Crystal & Case & Theory & Remark & Result \\
\hline
reaction of the F⁻ anion with Ti(OH)F$_{2}$–OTi(OH)$_{3}$ (model compound for TiO$_{2}$) that cleaves the Ti–O linkage in water & 3 further explicit waters, etchant at 1 mol/L, a path on which the metal first binds the new group & ωB97M-V/SMD//B3LYP-D4 & this method missed its lab check; no saddle was found, so a constrained structure stands in for it; includes the metal's uptake of water; the metal may hold too few waters; forms with a further bridge, which can be much lower, were left out & ΔE(TS3, Ti–O cleavage) relative to isolated reactants -104.6 kJ mol⁻¹ \\
aqueous reaction of water with the SiO$_{2}$ model cluster SiF$_{3}$-OSi(OH)$_{3}$ that breaks the Si–O bond & 1 further explicit water, in pure water, associative path & ωB97M-V/SMD//B3LYP-D4 & this method missed its lab check; the vibrations don't confirm a saddle & electronic energy of TS3 (H transfer) relative to the separated reactants -5.4 kJ mol⁻¹ \\